First-principles data

formula & space group & case & theory & remark & result \\
\hline
Ca$_{2}$Au$_{3}$InGa$_{4}$ & P$\bar{4}$m2 & - & BEEF-vdW & - & electronic DOS in a window of about ±0.4 eV centered on the Fermi energy 0.420 states/eV per atom \\
Zr$_{2}$TiMo$_{3}$N$_{6}$ & P312 & neutral missing N atom (VN), supercell size: 36 atoms & GGA-PBEsol & - & electronic DOS in a window of about ±0.4 eV centered on the Fermi energy 0.391 states/eV per atom \\
Ti2CoZn & P4/mmm & Au substituting for Zn, 1 in 8 & GGA-PBEsol & - & electronic DOS in a window of about ±0.4 eV centered on the Fermi energy 1.093 states/eV per atom; DOS spin polarization near E$_{F}$ 0.96 %; net μ$_{spin}$ per cell 0.594 μB; largest local magnetic moment (spin contribution) 0.465 μB \\
Ag2Cu2Al & P3m1 & - & PBEsol+D3(BJ) & - & electronic DOS in a window of about ±0.4 eV centered on the Fermi energy 0.297 states/eV per atom \\
ScZr$_{12}$Zn$_{3}$ & P4/mmm & Hf at the Zr position (HfZr) (site 3 of 5), site fraction 1/24 & SOGGA & - & electronic DOS in a window of about ±0.4 eV centered on the Fermi energy 1.079 states/eV per atom \\
LaPt$_{4}$Zn & Cmmm & Cu at the Zn position (CuZn), site fraction 1/6 & GGA-PBEsol & - & electronic DOS in a window of about ±0.4 eV centered on the Fermi energy 0.455 states/eV per atom \\
InAl$_{5}$N$_{5}$As & P3m1 & - & r²SCAN & - & electronic DOS in a window of about ±0.4 eV centered on the Fermi energy 0.090 states/eV per atom \\
Ni$_{4}$AgIn & F$\bar{4}$3m & Au at the Ag position (AuAg), site fraction 1/4 & r²SCAN & not the ground state; doubtful & electronic DOS in a window of about ±0.4 eV centered on the Fermi energy 0.992 states/eV per atom \\
Ti$_{10}$Ge$_{3}$Si$_{3}$ & Amm2 & neutral missing Si atom (VSi) (site 2 of 2), supercell size: 32 atoms & r²SCAN & - & electronic DOS in a window of about ±0.4 eV centered on the Fermi energy 0.773 states/eV per atom \\
HfTi$_{4}$C$_{5}$ & I4/m & neutral missing C atom (VC) (next to 1 Hf and 5 Ti), supercell size: 40 atoms & HSE & - & electronic DOS in a window of about ±0.4 eV centered on the Fermi energy 0.128 states/eV per atom \\
Ti5Al11 & Pmm2 & Zn substituting for Al (site 2 of 11), 9.09% Zn & GGA-PBEsol & - & electronic DOS in a window of about ±0.4 eV centered on the Fermi energy 0.761 states/eV per atom \\
MgFe6P4 & P-6m2 & O substituting for P (6-fold site), 1 in 12 & PBEsol+SOC & doubtful: the cells may be in different spin or electronic states, so their differences needn't come from the stated change & electronic DOS in a window of about ±0.4 eV centered on the Fermi energy 0.925 states/eV per atom; net μ$_{spin}$ per cell 19.27 μB; largest local magnetic moment (spin contribution) 2.100 μB \\